{"formula": "trigonal GaGeSb", "sg": "P-3m1", "xc": "r2SCAN+SOC", "average DOS within approximately ±0.4 eV of the Fermi level [states/eV per atom]": 0.067}
{"formula": "tetragonal LaScP", "sg": "I4/mmm", "xc": "hybrid DFT (HSE06)", "bulk modulus [GPa]": 78}
{"formula": "monoclinic Co₂Pt", "sg": "C2/m", "xc": "DFT-PBEsol", "shortest nearest-neighbor distance [Å]": 2.514}
{"formula": "monoclinic HfMn₂Ga₅", "sg": "C2/m", "case": "Zr_Hf, 1/4 substitution", "xc": "DFT (r2SCAN)", "average DOS within approximately ±0.4 eV of the Fermi level [states/eV per atom]": 0.342, "spin polarisation in the vicinity of the Fermi level [%]": -15.37, "total spin magnetic moment of the cell [μ_B]": 23.98, "highest spin moment of any atom [μ_B]": 3.283}
{"formula": "tetragonal YSc₅N₆", "sg": "P4/mmm", "case": "neutral Y_Sc (site 3 of 3), 48-atom cell, chemical potentials of the pure elements", "xc": "DFT (LDA)", "remark": "doubtful: it includes the strain energy of another functional's geometry", "defect formation energy [eV]": 0.55}
{"formula": "trigonal GeSi₃C₃Sn", "sg": "P3m1", "case": "neutral v_C (site 2 of 6), 48-atom cell, chemical potentials of the pure elements", "xc": "r2SCAN+SOC", "defect formation energy [eV]": 2.78}
{"formula": "trigonal RaSr₂S₃", "sg": "P-3m1", "case": "neutral v_Ra, 24-atom cell, chemical potentials of the pure elements", "xc": "DFT-PBEsol", "defect formation energy [eV]": 6.76}
{"formula": "tetragonal AcZn₂VN₄(100)", "sg": "I-42m", "case": "10.7 Å thick layer", "xc": "BEEF-vdW", "ionization potential (IP) [eV]": 5.24}
{"formula": "K3ScTa2O9", "sg": "P-3m1", "case": "W substituting for Ta, 1 in 6", "xc": "AM05", "remark": "doubtful: it includes the strain energy of another functional's geometry", "substitution energy E_sub [eV]": 0.24}
{"formula": "MgIn2Se4", "sg": "P-42m", "case": "neutral Cu interstitial, 28-atom cell", "xc": "LAK", "calculated maximum bandgap in the neighbourhood of the Fermi energy [eV]": 1.338, "calculated HOMO-LUMO energy gap ΔEHL [eV]": 0.000}
{"formula": "hexagonal ScTi₃", "sg": "P6₃/mmc", "case": "neutral Tiᵢ, 24-atom simulation cell", "xc": "vdW-DF3-opt1", "average DOS within approximately ±0.4 eV of the Fermi level [states/eV per atom]": 1.288}
{"formula": "cubic CaYAgIn", "sg": "F-43m", "case": "neutral v_Ag, 32-atom simulation cell", "xc": "hybrid DFT (HSE06)", "average DOS within approximately ±0.4 eV of the Fermi level [states/eV per atom]": 0.426}
{"formula": "tetragonal Zr₄WZn₃(110)", "sg": "P4/mmm", "case": "11.8 Å thick layer", "xc": "DFT-PBEsol", "average DOS within approximately ±0.2 eV of the Fermi level [states/eV per atom]": 0.851}
{"formula": "orthorhombic ScTaCo₂Bi₂(100)", "sg": "Pmn2₁", "case": "8.6 Å thick layer", "xc": "hybrid DFT (HSE06)", "calculated band gap [eV]": 0.66}
{"formula": "triclinic Ag₄Cd₂Sn₂Te₇Se", "sg": "P1", "case": "two dopants in close proximity", "xc": "hybrid DFT (HSE06)", "calculated maximum bandgap in the neighbourhood of the Fermi energy [eV]": 0.598, "calculated HOMO-LUMO energy gap ΔEHL [eV]": 0.598, "pair interaction energy E_int (negative values indicate attraction) [eV]": -0.010}
{"formula": "hexagonal Nb₂PdAl₃(10-10)", "sg": "P6₃/mmc", "case": "13.5 Å thick layer", "xc": "vdW-DF-C09", "remark": "doubtful: it includes the strain energy of another functional's geometry", "specific surface energy [J m-2]": 2.45}